DFT results

otherwise H-terminated InN(0001)-(2×2) with N adatoms, reaction C2H5* → C2H5(g) (desorption of a radical) at a surface N adatom, a neighbouring In bears H, 1.30 nm² cell; r2SCAN+rVV10; pre-cleavage N-C bond length: 1.46 angstrom